First-principles data

HSE06-D3//r2SCAN+rVV10 predicts that Cl2/m-HfO2(001) (clean surface) (coverage 0.95 per nm², reacted: split into Cl (on Hf) and Cl (on O), 1 Cl-Cl bond opened) (remark: not checked against measurements; the surface is metastable, as it has a lower form; other products may be lower) has an adsorption energy of the reacted state relative to the gas-phase molecule (negative if exothermic) of -2.43 eV.
vdW-DF2 predicts that AcOH/Nb(110) (clean surface) (coverage 0.81 per nm², reacted: split into C2H3O (on Nb) and OH (on Nb), 1 C-O bond opened) (remark: the same calculation in r2SCAN+rVV10 missed its lab check; other products may be lower) has an adsorption energy of the reacted state relative to the gas-phase molecule (negative if exothermic) of -3.47 eV.
RPBE-D3//r2SCAN+rVV10 gives F2 on a GaN(0001) slab with OH on three out of four top Ga atoms and H2O on the others (coverage 0.95 per nm², reacted: split into 2 × F (on Ga), 1 F-F bond opened) (remark: not checked against measurements; the slab has an unscreened polarization field; the surface is metastable, as it has a lower form; other products may be lower) an adsorption energy of the reacted state relative to the gas-phase molecule (negative if exothermic) of -2.06 eV.
HSE06-D3//r2SCAN+rVV10 gives SiH2I2 adsorbed on hydroxylated β-Ga2O3(010), with 5.8 terminal OH and 5.8 bridging OH per nm² (coverage 0.73 per nm², reacted: split into SiH2I (on O) and I (on Ga), 1 I-Si bond opened) (remark: not checked against measurements; other products may be lower) an adsorption energy of the reacted state relative to the gas-phase molecule (negative if exothermic) of -2.21 eV.
RPBE-D3//r2SCAN+rVV10 gives NH2 adsorbed on hydroxylated rutile SnO2(110), with 4.7 terminal OH and 4.7 bridging OH per nm² (coverage 0.78 per nm², reacted: NOH3 (with OH from the surface, on Sn)) (remark: not checked against measurements; electrons probably enter the slab's conduction band, so it's sensitive to the cell and method; depends on the slab's thickness; other products may be lower) an adsorption energy of the reacted state relative to the gas-phase molecule (negative if exothermic) of -0.98 eV.
RPBE-D3//r2SCAN+rVV10 gives acetic acid adsorbed on bare α-Al2O3(1-102) (coverage 0.82 per nm², reacted: split into C2H3O2 (on Al) and H (on O), 1 O-H bond opened) (remark: other products may be lower) an adsorption energy of the reacted state relative to the gas-phase molecule (negative if exothermic) of -2.65 eV.
HSE06-D3//r2SCAN+rVV10 gives O3 on alpha-cristobalite SiO2(101) bearing 4.9 surface OCH3 groups per nm² (coverage 0.61 per nm², reacted: split into CH2O (with CH2 from the surface, unbound) and O2 (unbound), 1 O-O bond opened) (remark: not checked against measurements; other products may be lower) an adsorption energy of the reacted state relative to the gas-phase molecule (negative if exothermic) of -3.68 eV.
ωB97M-V//r2SCAN+rVV10 gives NH2/Ge(110):H, with each top-layer Ge bonded to a single H (coverage 0.74 per nm², reacted: NH3 (with H from the surface, unbound)) (remark: not checked against measurements; other products may be lower) an adsorption energy of the reacted state relative to the gas-phase molecule (negative if exothermic) of -1.81 eV.
r2SCAN+rVV10 predicts that O2 adsorbate on a clean TaC(100) substrate (coverage 0.78 per nm², reacted: split into 2 × O (on Ta), 1 O-O bond opened) (remark: this method missed its lab check; other products may be lower) has an adsorption energy of the reacted state relative to the gas-phase molecule (negative if exothermic) of -6.40 eV.
rev-vdW-DF2//r2SCAN+rVV10 gives HCOOH adsorption on fluorinated bixbyite Y2O3(111), bridging F coverage 3.1 nm⁻² (coverage 0.52 per nm², reacted: split into CHO2 (on Y) and H (on O), 1 O-H bond opened) (remark: not checked against measurements; other products may be lower) an adsorption energy of the reacted state relative to the gas-phase molecule (negative if exothermic) of -2.41 eV.
vdW-DF2 gives PH3 adsorbate on a clean IrO2(110) substrate (coverage 0.83 per nm², reacted: split into PH2 (on Ir and O) and H (on Ir), 1 P-H bond opened) (remark: the same calculation in r2SCAN+rVV10 missed its lab check; the thin slab distorts; other products may be lower) an adsorption energy of the reacted state relative to the gas-phase molecule (negative if exothermic) of -1.71 eV.
vdW-DF2 gives Ta(NMe2)5 adsorbed on bare Ti(0001) (coverage 0.84 per nm², reacted: split into TaC8H25N4 (on Ti), C2H4N (on Ti) and H (on Ti), 1 Ta-N and 2 C-H bonds opened and 1 Ta-H bond formed) (remark: the same calculation in r2SCAN+rVV10 missed its lab check; other products may be lower) an adsorption energy of the reacted state relative to the gas-phase molecule (negative if exothermic) of -4.00 eV.
HSE06-D3//r2SCAN+rVV10 gives OH adsorbed on GaAs(110), with one OH on each top Ga and one H on each top As (coverage 0.74 per nm², reacted: OH2 (with H from the surface, unbound)) (remark: not checked against measurements; the surface is metastable, as it has a lower form; other products may be lower) an adsorption energy of the reacted state relative to the gas-phase molecule (negative if exothermic) of -2.67 eV.
r2SCAN+rVV10 gives Ti(NMe2)4 adsorbed on bare rutile TiO2(110) (coverage 0.87 per nm², reacted: split into TiC6H18N3 (on O and Ti) and C2H6N (on Ti), 1 Ti-N bond opened) (remark: not checked against measurements; depends on the slab's thickness; other products may be lower) an adsorption energy of the reacted state relative to the gas-phase molecule (negative if exothermic) of -3.46 eV.
rev-vdW-DF2//r2SCAN+rVV10 gives HBr adsorbed on AlN(10-10), with one NH2 on each top Al and one H on each top N (coverage 1.08 per nm², reacted: split into Br (unbound) and H (on N), 1 Br-H bond opened) (remark: not checked against measurements; other products may be lower) an adsorption energy of the reacted state relative to the gas-phase molecule (negative if exothermic) of -1.54 eV.
rev-vdW-DF2//r2SCAN+rVV10 predicts that SiH2Cl2 adsorbed on fluorinated monoclinic ZrO2(001) with 7.5 bridging F per nm² (coverage 0.93 per nm², reacted: split into SiH2Cl (on O and Zr) and Cl (on Zr), 1 Si-Cl bond opened) (remark: not checked against measurements; other products may be lower) has an adsorption energy of the reacted state relative to the gas-phase molecule (negative if exothermic) of -1.51 eV.
rev-vdW-DF2//r2SCAN+rVV10 predicts that Zr(NMe2)4 adsorbed on β-Si3N4(0001) with 6.0 OH and 6.0 NH per nm² (coverage 0.67 per nm², reacted: ZrC8H25N4 (with H from the surface, on O)) (remark: not checked against measurements; the surface is metastable, as it has a lower form; other products may be lower) has an adsorption energy of the reacted state relative to the gas-phase molecule (negative if exothermic) of -1.88 eV.
r2SCAN+rVV10 predicts that N2O on clean Ni(111) (coverage 1.20 per nm², reacted: split into N2 (on Ni) and O (on Ni), 1 N-O bond opened) (remark: this method missed its lab check; other products may be lower) has an adsorption energy of the reacted state relative to the gas-phase molecule (negative if exothermic) of -3.65 eV.
r2SCAN+rVV10 gives SiH2I2 adsorbed on fluorinated bixbyite In2O3(111), with 3.4 bridging F per nm² (coverage 0.56 per nm², reacted: split into SiH2I (on O) and I (on In), 1 I-Si bond opened) (remark: not checked against measurements; other products may be lower) an adsorption energy of the reacted state relative to the gas-phase molecule (negative if exothermic) of -2.57 eV.
vdW-DF2 gives SiHCl3 adsorbed on bare Pt(111) (coverage 0.94 per nm², reacted: split into SiCl3 (on Pt) and H (on Pt), 1 Si-H bond opened) (remark: the same calculation in r2SCAN+rVV10 missed its lab check; other products may be lower) an adsorption energy of the reacted state relative to the gas-phase molecule (negative if exothermic) of -1.34 eV.
rev-vdW-DF2 predicts that dicobalt hexacarbonyl tert-butylacetylene adsorbed on clean Al(111) (coverage 0.91 per nm², reacted: 2 of its O on 2 Al, 2 of its Co on 1 Al, 2 of its C on 1 Al, rearranged, and in the adsorbate 1 C-C bond formed, and in the surface 6 Al-Al bonds opened) (remark: the same calculation in r2SCAN+rVV10 missed its lab check; other products may be lower) has an adsorption energy of the reacted state relative to the gas-phase molecule (negative if exothermic) of -2.04 eV.
rev-vdW-DF2 gives B2H6 on θ-TaN(0001), clean Ta-terminated slab (coverage 1.12 per nm², reacted: split into BH (on Ta), 3 × H (on Ta) and BH2 (on Ta), 5 B-H bonds opened) (remark: the same calculation in r2SCAN+rVV10 missed its lab check; the surface is metastable, as it has a lower form) an adsorption energy of the reacted state relative to the gas-phase molecule (negative if exothermic) of -6.12 eV.
rev-vdW-DF2//r2SCAN+rVV10 predicts that NH2 adsorbed on amorphous Ta2O5 with 4.7 OH per nm² (coverage 0.79 per nm², reacted: NH4 (with H2 from the surface, unbound)) (remark: not checked against measurements; one small patch, and a learned potential made the glass; the surface is metastable, as it has a lower form; other products may be lower) has an adsorption energy of the reacted state relative to the gas-phase molecule (negative if exothermic) of -1.20 eV.
rev-vdW-DF2//r2SCAN+rVV10 gives hexafluorobutadiene adsorbed on bare hexagonal La2O3(0001) (coverage 0.83 per nm², reacted: split into 3 × F (on La) and C4F3 (on La and O), 3 C-F bonds opened) (remark: not checked against measurements; other products may be lower) an adsorption energy of the reacted state relative to the gas-phase molecule (negative if exothermic) of -4.94 eV.